First-principles data

Calculations on a Ga atom (bonded to 4 O; 3.11 Å from the defect) at interstitial H (charge -1; as a hydroxyl; nearest metals Ga at 2.3 Å, Zn at 2.4 Å, Ga at 2.6 Å, Ga at 3.1 Å and Zn at 3.2 Å) in amorphous Ga-Zn-O with Ga:Zn = 5:1 with LAK on r²SCAN geometries (remark: such values missed their lab check; a learned potential made the glass; metals trap two of the electrons) yield a quadrupole coupling C_Q of ⁷¹Ga of 12.7 MHz. With LAK on r²SCAN geometries, we obtain for a Ga atom (bonded to 4 O; 3.16 Å from the defect) at an O vacancy (charge 0; the missing O was bonded to 2 Ga; nearest metals Ga at 1.7 Å, Ga at 1.7 Å, Zn at 2.7 Å, Ga at 2.9 Å and Zn at 3.1 Å) in a-In–Ga–Zn–O with cation ratio In:Ga:Zn = 1:4:1 (remark: such values missed their lab check; a learned potential made the glass) a quadrupole coupling C_Q of ⁷¹Ga of -22.1 MHz. Calculations on a Ga atom (bonded to 6 O; 3.91 Å from the defect) at an O vacancy (charge 0; the missing O was bonded to 1 In, 2 Ga and 1 Zn; nearest metals Ga at 1.8 Å, In at 1.8 Å, Zn at 2.5 Å, Ga at 2.5 Å and Ga at 3.5 Å) in amorphous In-Ga-Zn oxide (In:Ga:Zn = 3:2:1) with LAK on r²SCAN geometries (remark: such values missed their lab check; a learned potential made the glass) yield a quadrupole coupling C_Q of ⁷¹Ga of 15.8 MHz. Calculations on a Ga atom (bonded to 4 O; 3.38 Å from the defect) at interstitial H (charge +1; as a hydroxyl; nearest metals Ga at 2.4 Å, Zn at 2.7 Å, Ga at 2.8 Å, Zn at 2.8 Å and Ga at 3.4 Å) in amorphous Ga-Zn oxide (Ga:Zn = 1:1) with HSE06 on r²SCAN geometries (remark: such values missed their lab check; a learned potential made the glass) yield a quadrupole coupling C_Q of ⁷¹Ga of 22.1 MHz. Calculations on a Ga atom (bonded to 4 O; 3.68 Å from the defect) at an O vacancy (charge +2; the missing O was bonded to 3 Ga; nearest metals Ga at 2.3 Å, Ga at 2.3 Å, Ga at 2.5 Å, Ga at 3.1 Å and Ga at 3.1 Å) in Ga2O3 in the amorphous phase with DFT (r2SCAN) (remark: such values missed their lab check; a learned potential made the glass) yield a quadrupole coupling C_Q of ⁷¹Ga of -17.4 MHz and a field-gradient asymmetry η of 0.65. With LAK on r²SCAN geometries, we obtain for a Ga atom (bonded to 4 O; 3.98 Å from the defect) at interstitial H (charge -1; as H on metal; nearest metals Zn at 1.6 Å, Zn at 1.7 Å, Zn at 2.9 Å, Zn at 3.1 Å and Ga at 3.2 Å) in amorphous Ga-Zn-O with Ga:Zn = 1:2 (remark: such values missed their lab check; a learned potential made the glass; usually not the lowest form at this charge) a quadrupole coupling C_Q of ⁷¹Ga of 26.2 MHz. With HSE06 on r²SCAN geometries, we obtain for a Ga atom (neighbours O at 1.77, 1.87, 1.88 and 2.06 Å; nearest metal Ga at 2.95 Å; 2.31 Å from the defect) at an O vacancy (charge +2; the missing O was bonded to 1 In and 2 Ga; nearest metals Ga at 2.1 Å, Ga at 2.3 Å, In at 2.4 Å, Ga at 3.1 Å and Ga at 3.2 Å) in amorphous In-Ga-O with In:Ga = 1:5 (remark: such values missed their lab check; a learned potential made the glass; includes a lasting rearrangement of the glass) a quadrupole coupling C_Q of ⁷¹Ga of -22.2 MHz and a field-gradient asymmetry η of 0.81. Calculations on a Ga atom (with a share of the trapped electrons; neighbours O at 1.91, 1.93 and 1.94 Å; nearest metal Ga at 2.65 Å; 1.49 Å from the defect) at an O vacancy (charge 0; the missing O was bonded to 2 Ga and 1 Zn; nearest metals Ga at 1.4 Å, Ga at 1.5 Å, Zn at 2.1 Å, Zn at 3.1 Å and Ga at 3.1 Å) in amorphous Ga-Zn-O with Ga:Zn = 2:1 with DFT (r2SCAN) (remark: such values missed their lab check; a learned potential made the glass) yield a quadrupole coupling C_Q of ⁷¹Ga of 24.5 MHz and a field-gradient asymmetry η of 0.47. With DFT (r2SCAN), we obtain for a Ga atom (bonded to 4 O at 1.82 to 1.93 Å) in amorphous In-Ga oxide (In:Ga = 1:2) (defect-free, quenched sample 6) (remark: such values missed their lab check; a learned potential made the glass) a quadrupole coupling C_Q of ⁷¹Ga of 24.4 MHz and a field-gradient asymmetry η of 0.66. With DFT (r2SCAN), we obtain for a Ga atom (neighbours O at 1.84, 1.88 and 1.88 Å; H at 1.54 Å; nearest metal Ga at 2.96 Å; 1.54 Å from the defect) at an O vacancy holding one H (charge -1; as H on metal; the missing O was bonded to 1 In and 2 Ga; nearest metals Ga at 1.7 Å, In at 1.8 Å, Ga at 2.1 Å, Ga at 3.0 Å and Ga at 3.5 Å) in a-In–Ga–Zn–O with cation ratio In:Ga:Zn = 2:3:1 (remark: such values missed their lab check; a learned potential made the glass; the structure isn't a minimum in HSE06; metals trap two of the electrons, and in HSE06 such forms are almost never as stable as charge +1; includes a lasting rearrangement of the glass) a quadrupole coupling C_Q of ⁷¹Ga of 24.5 MHz and a field-gradient asymmetry η of 0.69. Calculations on a Ga atom (bonded to 4 O; 2.83 Å from the defect) at an O vacancy (charge +2; the missing O was bonded to 1 In, 1 Ga and 1 Zn; nearest metals Ga at 2.4 Å, In at 2.5 Å, Zn at 2.6 Å, Ga at 2.8 Å and Zn at 3.3 Å) in amorphous InGaZnO4 of low density (5.24 g/cm³) with DFT (r2SCAN) (remark: such values missed their lab check; a learned potential made the glass) yield a quadrupole coupling C_Q of ⁷¹Ga of -13.1 MHz and a field-gradient asymmetry η of 0.59. Calculations on a Ga atom (bonded to 4 O at 1.84 to 1.87 Å) in a-In–Ga–Zn–O with cation ratio In:Ga:Zn = 1:3:2 (quenched structure 6, no defects) with HSE06 on r²SCAN geometries (remark: such values missed their lab check; a learned potential made the glass) yield a quadrupole coupling C_Q of ⁷¹Ga of 19.6 MHz.